Simulation summary

Task: estimate the r2SCAN result for hexagonal lanthanum titanium germanide LaTiGe3 [P63/mmc, hexagonal].
Answer: bulk modulus 97 GPa

Q: What does r2SCAN give for Heusler Cu2HfAl [Fm-3m, cubic]?
A: The bulk modulus is 149 GPa.